First-principles data

## K2HfTeO6 (Fm-3m, No. 225), -2.4% uniaxial strain along [001]
SevenNet-l3i5 (machine-learned potential) results
strain energy per atom: 8.245 meV atom⁻¹
σ_uniaxial (tensile > 0): -8.687 GPa

## LiScPtSn (F-43m, No. 216), +2% biaxial strain in the (001) plane
r²SCAN results
strain energy per atom: 6.047 meV atom⁻¹
average in-plane stress (σxx + σyy)/2 (tensile > 0): 2.937 GPa

## Ga4NP2As (I-42m, No. 121), +1.8% shear strain between [110] and [001]
GGA-PBEsol results
strain energy per atom: 1.375 meV atom⁻¹
shearing stress (τ): 1.359 GPa

## Hf3PtSe8 (P-3m1), -1.6% biaxial strain in the (0001) plane
r2SCAN+D3(BJ) results
strain energy per atom: 6.313 meV atom⁻¹
average in-plane stress (σxx + σyy)/2 (tensile > 0): -2.655 GPa